Computed values

| compound | space group | theory | density [g/cm³] | energy above competing phases [meV/atom] | cohesive energy [eV/atom] | observed |
|---|---|---|---|---|---|---|
| cadmium germanium phosphide | No. 33 | r²SCAN | 4.56 | -15 | 3.10 | CdGeP2 (chalcopyrite, I-42d): density 4.48 g/cm³ |
| TlRb3O3 | No. 12 | r²SCAN | 5.30 | 9 | 3.02 | - |